Computed values

RPBE//r2SCAN+rVV10 run on clean GaN(0001)-2×2 with Ga adatoms, reaction SiH4(g) → SiH3* + H* (dissociative adsorption; SiH3 goes to the Ga adatom and H to the Ga rest atom) at an adatom and the nearest rest atom (bare Ga and bare Ga), 1.05 nm² cell (remark: not checked against measurements) finished: adsorption energy prior to reaction, negative for binding = 0.11 eV, energy change from the separated reactants to the product, at the best site located = -0.70 eV